Computed values

Within r2SCAN+D3(BJ), AuNCO (R-3, no. 148) is found to have a ρ_calc of 5.727 g cm⁻³, a mean NN distance of 1.411 Å, a cell parameter a of 16.17 Å, a length of lattice vector c of 5.506 Å and a mean bond length between the Au site and its 2 nearest neighbours of 2.062 Å. Within DFT (LDA), Pb3MgS4 (C2/m, no. 12) ((001) biaxial strain, ε = +2%) is found to have a harmonic mean of the directional hole effective masses of 0.245 m₀. YCl3 (P63/m, no. 176) was studied in PBEsol+U, where its calculated bandgap energy equals 3.98 eV. Within MACE-MPA-0 (machine-learned potential), NbSrPO2 (P4/mmm, no. 123) is found to have a lowest optical phonon frequency at Γ (imaginary shown as negative) of -209.3 cm-1. InGa7Se5S3 (P3m1) (at 4.5 GPa) was studied in r2SCAN+D3(BJ), where its harmonic mean of the directional hole effective masses equals 0.314 m₀. Within SevenNet-l3i5 (machine-learned potential), Hg4ZnSe4Te (Imm2) is found to have an atomic volume of 30.5 Å³/atom. MnNb5 (P4/mmm, no. 123) was studied in DFT (LDA), where its DOS within ~0.2 eV of EF equals 0.959 states/eV per atom. YbFe2Ge2 (I4/mmm) (spins ferromagnetic) was studied in r2SCAN+rVV10, where its formation energy per atom equals -0.40 eV per atom.